At the PBE+D3(BJ) level, Ga3B3N5As in P3m1 shows a volume per atom of 10.0 A^3/atom.
At the DFT (r2SCAN) level, RuWNiAl in F-43m (in the RuCoNiAl lattice) shows a total magnetic moment per atom of 0.00 μB/atom.
At the DFT (PBEsol) level, ordered Ge0.8Si0.2 in Imma (-2% isotropic strain within the (010) plane) shows a maximum first-shell Ge–neighbour separation r_max of 2.438 Å and an out-of-plane strain normal to (010) of 1.023 %.
At the DFT (PBEsol) level, RbP3C5 in Amm2 (in the RbB3C5 lattice) shows a ⟨dNN⟩ of 1.588 Å and an average distance from the P site to its 3 nearest neighbors of 1.711 Å.
At the DFT (r2SCAN) level, Ni2In-type barium dihydride shows a theoretical Eg (direct) of 3.176 eV.
According to MACE-MPA-0 (machine-learned potential), BaTiO2Te in I4mm (remark: without LO-TO splitting) has a highest optical phonon frequency at Γ of 437 cm⁻¹.
At the DFT (r2SCAN) level, GeZn3O4 in P4/mmm shows a D(E) averaged from about 0.2 eV below to about 0.2 eV above EF of 0.056 states/eV per atom.
According to DFT (PBE), VCr4P3 in I4/mcm has a lattice parameter along the a axis of 8.895 Å and a cell parameter along the c axis of 4.684 Å.
According to DFT (r2SCAN), Co2Al5 in P63/mmc (+3% biaxial strain in the (0001) plane) has a D(E) averaged from about 0.4 eV below to about 0.4 eV above EF of 0.297 states/eV per atom, an elastic strain energy of 21.74 meV atom⁻¹ and a mean in-plane stress σ∥ (positive = tensile) of 8.264 GPa.
According to DFT (PBEsol), Sn3SiO8 in P2/m (at 5 GPa) has a theoretical E_gap of 1.61 eV.
According to DFT (PBE), ordered Sn1.5Ge1.5N4 in C2 has an E_form of 0.23 eV/atom.
According to PET-OMat-S (machine-learned potential), ordered Sc0.25Ga0.25Al0.5N in P4mm (uniaxial strain ε = -2% along [100]) has an elastic strain energy of 5.077 meV atom⁻¹ and a uniaxial stress (+ tensile, − compressive) of -8.502 GPa.